An N atom (bonded to 2 C, and to Si of the surface) of intact adsorbed pyridine on clean β-Si3N4(0001) surface (coverage 0.67 × 10¹⁴ cm⁻²) was studied in r2SCAN on r2SCAN+rVV10 geometries (remark: the surface is metastable, as it has a lower form), where its atoms-in-molecules (AIM) charge on N in the ground state equals -1.48 e, its net Bader charge of the core-ionized nitrogen atom, core-hole charge included equals -1.30 e and its Bader electrons gained by the adsorbate upon core-hole creation (overestimates the charge transfer) equals 0.48.